Calculations on a zinc atom occupying a vanadium lattice site (Zn<sub>V</sub>) in A15 V<sub>3</sub>Pd [Pm-3n, #223] (with 16.7% zinc) with rev-vdW-DF2 yield a density of states within about 0.4 eV of the Fermi energy of 1.101 states/eV per atom. Calculations on a cobalt atom occupying a chromium lattice site (Co<sub>Cr</sub>) (14-fold site) in V<sub>4</sub>MoCr<sub>3</sub> [Pmmm, #47] (substitution level 1/12) with HSE yield a density of states within about 0.4 eV of the Fermi energy of 0.587 states/eV per atom.